Crystal & Space group & System & Method & Remark & Result \\
\hline
Ru(C$_6$H$_6$)(chd)* → Ru(cyclo[CCHCHCHCHCH])(chd)* + H* on the Ru(10$\bar{1}$5) surface carrying 5.9 adsorbed CO per nm² & - & 1.69 nm² cell, chd: 1,3-cyclohexadiene & harmonic transition-state theory on rev-vdW-DF2 & this method missed its lab check on clean surfaces' barriers; an adsorbate's ring lies on the surface, and has nearly left its metal; may be too fast, as any rise to the separated fragments isn't counted & lg(k$_{fwd}$/s⁻¹) at 200 °C 8.3; lg(k$_{fwd}$/s⁻¹) at 300 °C 9.2; lg(k$_{fwd}$/s⁻¹) at 400 °C 9.8 \\
initially clean Nb(110) after adsorption of 13.0 F atoms per nm² & - & reaction F(g) → F(surface), 0.92 nm^2 surface supercell & rev-vdW-DF2//r2SCAN+rVV10 & r2SCAN+rVV10 missed its lab check & average reaction energy from zero to this coverage -5.93 eV \\
α-quartz SiO2 & P3221 & C on O's site next to C on Si's site, in its lowest form at each charge & DD-r2SCAN & not checked against measurements & relaxation volume in charge state +1 with the Fermi level at the valence band maximum -22.5 Å^3; relaxation volume in charge state +1 with the Fermi level at the conduction band minimum -1.8 Å^3 \\
amorphous mixed oxide of indium, gallium and zinc in the atomic proportions 2:3:1 & - & O atom (bonded to 2 In and 1 Ga at 1.89 to 2.19 Å), pristine structure from quench run 6 & HSE06 on r2SCAN geometries & such values missed their lab check; a learned potential made the glass & ¹⁷O C_Q -3.61 MHz \\
reaction HfCpCl2* → HfCpCl* + Cl* on Hf/N-terminated HfN(100) & - & - & harmonic transition-state theory on RPBE//rev-vdW-DF2 & - & lg(k$_{fwd}$/s⁻¹) at 200 °C 6.7; lg(k$_{fwd}$/s⁻¹) at 300 °C 7.7; lg(k$_{fwd}$/s⁻¹) at 400 °C 8.3; 300 °C reverse rate constant per site at unit coverages, log10(k/s⁻¹) 6.3 \\
monoclinic HfO2 & P21/c & Mg on Hf's site next to W on Hf's site, charge -1, spin 1/2, about C1 symmetry, nucleus: Hf with 7 O at 2.04 to 2.23 Å, 3.42 Å from the atom with the most spin & DFT-HSE06 & - & net unpaired spin inside the atomic Voronoi polyhedron 0.004 electrons; integrated s spin density inside the atomic PAW sphere 0.001 electrons; d-projected spin magnetization within the atom's PAW sphere 0.003 electrons \\
one C atom on free-standing h-BN monolayer with a V$_4$ pore (one N plus three neighbours removed) whose 6 rim atoms each bond one H & - & - & RPBE-D3(0) on r2SCAN+rVV10 geometries & barely checked against measurements; a lower state that displaces an atom of the sheet isn't counted & binding energy at the most stable site (relative to the free atom, positive if bound) 3.18 eV; energy relative to an adatom on the pristine sheet, at its deepest site -2.15 eV \\
amorphous mixed oxide of indium, gallium and zinc in the atomic proportions 10:1:1 & - & Ga atom (bonded to 4 O; 3.79 Å from the defect) at an O vacancy with one H 2.5 Å away (charge -1; as H on metal; the missing O was bonded to 2 In and 1 Ga; the metals nearest to the vacant site are In at 1.4 Å, Ga at 1.6 Å, In at 2.2 Å, In at 3.2 Å and In at 3.5 Å) & HSE06 on r2SCAN geometries & such values missed their lab check; a learned potential made the glass; metals trap two of the electrons, and in HSE06 such forms are almost never as stable as charge +1 & quadrupole interaction constant C_Q of the ⁷¹Ga nucleus 20.9 MHz \\
gaseous S(NMe2)2 & - & name: bis(dimethylamido)sulfur & B2GP-PLYP-D3(BJ)//ωB97X-D3(BJ) & not checked against measurements; the ion is at best metastable & AEA to a weakly bound anionic complex of fragments -0.47 eV; VDE (anion optimizes to a loose complex of fragments) 1.99 eV \\
amorphous mixed oxide of indium, gallium and zinc in the atomic proportions 1:3:2 & - & O atom (neighbours Ga at 1.87 Å (which has 4 O), Ga at 1.88 Å (4 O), In at 2.16 Å (5 O); 2.72 Å from the defect) at an O vacancy (charge +2; the missing O was bonded to 2 In and 1 Ga; nearest metals In at 2.2 Å, Ga at 2.8 Å, In at 3.0 Å, Zn at 3.2 Å and Ga at 3.3 Å), broadening = 1 eV, energy calibrated to expt. ZnO peak & LAK with a full core hole on r2SCAN geometries & not checked against measurements; a learned potential made the glass & O K-edge XANES peak height (absolute cross section, peak 1 of 2) 1.22 Mb; O K-edge XAS peak cross-section (peak 2 of 2) 0.47 Mb \\
GaN(0001) with 75% OH and 25% H$_2$O on the top-layer Ga sites & - & C atom (in C6H8N, which has no bond to the surface; bonded to H and 2 C; one of 5 alike) of reacted aniline (turned into C6H8N (with H from the slab, with no bond to the surface)), surface coverage 0.95 nm⁻² & r2SCAN on r2SCAN+rVV10 geometries & the slab has an unscreened polarization field; the surface is metastable, as it has a lower form; other products may be lower & ground-state partial charge on C from Bader analysis 0.06 e; QTAIM charge of C in the presence of the core hole, including the hole's charge -1.24 e; increase in the adsorbate's Bader electron population with the core hole (an overestimate of the charge transfer) 0.08; peak-to-peak variation of the initial-state carbon 1s shift among like atoms 0.19 eV \\
Ga-Zn-O in the amorphous phase (Ga:Zn at. ratio 5:1) & - & O atom (bonded to 3 Ga; 3.31 Å from the defect) at an O vacancy (charge +2; the missing O was bonded to 3 Ga; nearest metals Ga at 1.8 Å, Ga at 2.0 Å, Ga at 2.4 Å, Ga at 3.2 Å and Ga at 3.2 Å) & DFT-r2SCAN & such values missed their lab check; a learned potential made the glass & ¹⁷O C_Q 5.11 MHz; EFG tensor asymmetry 0.75 \\
the gas-phase abstraction Rh(EtCp)(chd) + F → Rh(cyclo[C(CHCH3)CHCHCHCH])(chd) + HF & - & chd: 1,3-cyclohexadiene & transition-state theory with Eckart tunneling on PW6B95-D3(BJ)//ωB97X-D3(BJ) & not checked against measurements; in ωB97M-V at 300 °C it's limited by collisions, so only an upper bound; overstated, as the saddle lies below the reactants & log10(k$_∞$/cm³ molecule⁻¹ s⁻¹) at 100 °C -9.3; log10(k$_∞$/cm³ molecule⁻¹ s⁻¹) at 200 °C -9.2; log10(k$_∞$/cm³ molecule⁻¹ s⁻¹) at 300 °C -9.2; log10(k$_∞$/cm³ molecule⁻¹ s⁻¹) at 400 °C -9.2 \\
six-coordinate site of α-AlF$_3$(01$\bar{1}$2) & - & ligand transfer F* + NbCl5 → Cl* + NbFCl4, which hands Cl to a top Al atom (originally bonded to 6 F), 1.92 nm^2 surface supercell & ωB97M-V//r2SCAN+rVV10 & not checked against measurements & ΔE of the deepest bound state found vs. the separated reactants -2.11 eV; energy change from the most tightly bound state found to the separated products 2.14 eV \\
surface reaction CHCHCCCH_ads → C$_2$H$_2$_ads + CHCC_ads at the Co/Si-terminated (110) surface of CoSi$_2$ & - & - & harmonic transition-state theory on rev-vdW-DF2 & this method missed its lab check on barriers & 300 °C reverse rate constant per site at unit coverages, log10(k/s⁻¹) 1.1 \\
amorphous InGaZnO4 with 6.9 OH per nm² & - & reaction O-MoF5* + H2O → O-MoF4(OH)* + HF (co-reactant's ligand exchange; following O-H* + MoF6 → O-MoF5* + HF; the grafted Mo is bonded to one O and one OH of the surface), 1.16 nm² cell & transition-state theory on r2SCAN+rVV10 & this method missed its lab check on barriers; a higher saddle may lie on the way; one patch of a glass that a learned potential made; the products lie above the transition state; the saddle may be that of another motion & log10(rate/s⁻¹) per free site from the gas at 1 Torr, 200 °C 4.9; log10(rate/s⁻¹) per free site from the gas at 1 Torr, 300 °C 4.5; log10(rate/s⁻¹) per free site from the gas at 1 Torr, 400 °C 4.2; log10 k$_{ads}$→TS (k in s⁻¹) at 100 °C 3.4; log10 k$_{ads}$→TS (k in s⁻¹) at 200 °C 5.6; log10 k$_{ads}$→TS (k in s⁻¹) at 300 °C 7.0 \\
O$_3$* → O$_2$* + O* on Ir(111) with 5.8 × 10¹⁴ O atoms/cm² present beforehand & - & cell cross-section 1.03 nm^2 & harmonic transition-state theory on optB88-vdW//rev-vdW-DF2 & the same calculation in rev-vdW-DF2 missed its lab check on clean surfaces' barriers; any barrier to entering the layer is left out; no saddle was found on the path & log10 of the probability of reaction per impinging gas molecule at 300 °C, provided the layer does not block it 0.0 \\
In-Zn-O in the amorphous phase (In:Zn at. ratio 2:1) & - & In atom (bonded to 5 O; to 6 O without the defect; 2.61 Å from the defect) at an O vacancy (charge +2; the missing O was bonded to 3 In and 1 Zn; nearest metals In at 2.3 Å, In at 2.3 Å, In at 2.6 Å, Zn at 2.7 Å and In at 3.3 Å) & DFT-r2SCAN & not checked against measurements; a learned potential made the glass; includes a lasting rearrangement of the glass; without the cell's charged background, about 0.2 eV higher per unit of positive charge; with the core hole its sign may differ & initial-state chemical shift of the In 1s binding energy from its mean in the defect-free film 0.10 eV; initial-state ΔBE(In 1s) vs. the same atom without the defect 0.28 eV \\
third intermediate in the aqueous cleavage of the Si-N bond of Si(NH2)F2-N(SiH3)2 (a cluster model of silicon nitride) by HF with HCl & - & 3 further explicit waters, etchant at 1 mol/L, its parts already together, associative path; at this point: adduct & B3LYP-D4/C-PCM & - & Si–N distance to the leaving group 1.963 angstrom; new-bond length d(Si–O) 1.826 angstrom; ∠(new ligand–central atom–leaving group) 91 deg \\
cubic PtAl$_2$ & Fm$\bar{3}$m & O at a vacancy of Pt near Pt on Al's site & PBEsol + defect scattering theory & not checked against measurements & specific residual resistivity (dilute limit) 17.0 μΩ cm per at.% \\
cubic Y$_2$O$_3$ & Ia$\bar{3}$ & substitutional Bi impurity at the Y site (Bi$_{Y}$), charge -3, spin 1/2, on the Y site with 6 O at a mean 2.28 Å, about C1 symmetry, nucleus: O with 4 Y at 2.23 to 2.33 Å, 3.49 Å from the atom with the most spin & DFT-HSE06 & this charge is never the stable one & ¹⁷O hyperfine coupling (A$_{xx}$ + A$_{yy}$ + A$_{zz}$)/3 -13.2 MHz; uniaxial hyperfine constant b of the oxygen-17 nucleus (A∥ = a + 2b) -3.15 MHz; electric quadrupole interaction constant eQV_zz/h of O-17 -1.19 MHz; asymmetry parameter of the electric-field-gradient (EFG) tensor 0.41; net unpaired spin inside the atomic Voronoi polyhedron 0.037 electrons; integrated s spin density inside the atomic PAW sphere 0.002 electrons \\
reaction BH$_3$* + I* → BH$_2$* + HI* on Mo(321) precovered with 6.3 I per nm² & - & cell cross-section 1.11 nm^2 & RPBE//rev-vdW-DF2 & the barrier may be too high, as the path starts above the reactants' lowest state; the layer rearranges into a higher form than its reference, and a lower one may exist & activation energy E$_a$ (reference: reactants adsorbed separately) 2.27 eV; TS energy shift, covered minus clean surface, gas-referenced 1.52 eV \\
amorphous mixed oxide of indium, gallium and zinc in the atomic proportions 1:3:6 & - & O atom (bonded to 1 In, 1 Ga and 2 Zn; 3.31 Å from the defect) at an O vacancy holding one H (charge +1; as H on metal; the missing O was bonded to 4 Zn; nearest metals Zn at 1.8 Å, Zn at 2.1 Å, Zn at 2.7 Å, Zn at 2.8 Å and Ga at 3.5 Å) & DFT-r2SCAN & not checked against measurements; a learned potential made the glass; without the cell's charged background, about 0.2 eV higher per unit of positive charge; with the core hole its sign may differ & initial-state chemical shift of the O 1s binding energy from its mean in the defect-free film 0.29 eV; initial-state ΔBE(O 1s) vs. the same atom without the defect -0.01 eV \\
elementary step Al(N(CH$_3$)$_2$)2Cl(ads) → Al(N(CH$_3$)$_2$)2(ads) + Cl(ads) on η2-CuAl(001) with Al/Cu termination, axes ordered b < c < a & - & - & rev-vdW-DF2 & - & Al–Cl distance in the transition state, breaking bond 2.95 angstrom; abs(ν$_{imag}$) at the TS, rigid slab 83 cm^-1; Bader charge on the adsorbate in the transition state (net) -0.64 e; ZPE correction to E$_a$,fwd -0.04 eV \\
otherwise H-terminated Si(110) & - & band of the antisymmetric Ge-H stretch of GeH3 bonded to Ge (2 modes per cell) at the reacting site after the step GeH4(g) → GeH3* + H* (at two bonded surface atoms (bare Ge and bare Ge)), supercell cross-section 1.3 nm² & rev-vdW-DF2 & not checked against measurements; the product may have lower forms & infrared band strength per cell for out-of-plane polarisation 0.2 km/mol \\
amorphous Si$_3$N$_4$ substrate covered with NH$_2$ at 4.3 per nm² and NH at 4.3 per nm² & - & etch step (*N)2(*NH)Si(NH2) + HF(g) + NH3(g) → (*N)2SiF(NH2)···*NH2 + NH3(g) (HF adding across the Si-N back bond (to *NH), with NH3 as the proton's relay), Si site (starting bonds N 1.71, N 1.71, N 1.81, N 1.85 Å), cell area 1.16 nm² & rev-vdW-DF2//r2SCAN+rVV10 & r2SCAN+rVV10 missed its lab check on barriers; a higher saddle may lie on the way; a lower path may exist; its edge-sharing tetrahedra may be unusually reactive; one patch of a glass that a learned potential made; one site of one small amorphous model; other bonds change too; the saddle covers only a later part of the step; the saddle covers only part of the step; the surface is metastable, as it has a lower form & ΔE‡_rev (adsorbed products → TS) 2.67 eV \\
substitutional Cu on Si sites at the (111) twin boundary of MnP-type NiSi & - & areal solute density 1/1.14 nm⁻² & RPBE & not checked against measurements; the cut leaves faces that lie above the crystal's plain ones & solute-induced change in the work of separation per solute atom in the Rice-Wang model, lowest-energy site on either fracture surface (negative = embrittling) -0.66 eV \\
O vacancy with added N near the amorphous ZrO$_2$/amorphous SiO$_2$ interface & - & at a depth of 0.3 Å in amorphous ZrO$_2$ from interface 1 & HISS & one site in one model; a lower structure may be missing; the defect moves or rebonds away from this site; includes a wider rearrangement of the stack; not checked against measurements & energy required to remove the N atom to a free neutral atom at fixed defect charge +2 1.13 eV \\
surface reaction of adsorbed Zr(CH$_3$)$_2$ with adsorbed H, giving adsorbed Zr(CH$_3$) and CH$_4$, on the Al-terminated (110) face of D0₂₃-type ZrAl$_3$ & - & - & RPBE//rev-vdW-DF2 & this method puts whole depositions too far uphill & energy change of the surface reaction, each species adsorbed on its own -0.10 eV \\
cubic Ta & Im$\bar{3}$m & tensile axis ∥ [111], all other σ$_{ij}$ = 0 & DFT-r2SCAN & the structure may change to another form before the highest stress; past the first instability in r2SCAN & strain energy at 20% tensile strain 258.6 meV atom⁻¹ \\
hydroxylated MgO(111), with 13.1 bridging OH per nm² & - & C atom (in C5H5MgO3; bonded to H, 2 C and Mg) of the adsorbed product of the step O-Mg(C5H5)* + O3 → O-Mg(C5H5O3)* (earlier: MgCp2 binds at O-H and loses Cp as CpH), coverage 1.09 per nm² & r2SCAN on r2SCAN+rVV10 geometries & the product may have lower forms & ground-state partial charge on C from Bader analysis -0.37 e; QTAIM charge of C in the presence of the core hole, including the hole's charge -1.22 e; increase in the adsorbate's Bader electron population with the core hole (an overestimate of the charge transfer) 0.10 \\
amorphous In-Ga-Zn oxide (In:Ga:Zn = 1:2:1) & - & O atom (bonded to 1 In and 3 Zn; 3.41 Å from the defect) at an O vacancy (charge 0; the missing O was bonded to 1 In, 1 Ga and 1 Zn; nearest metals Ga at 1.6 Å, Zn at 1.8 Å, In at 2.5 Å, Zn at 3.2 Å and Ga at 3.3 Å) & LAK on r2SCAN geometries & such values missed their lab check; a learned potential made the glass & ¹⁷O C_Q 3.13 MHz \\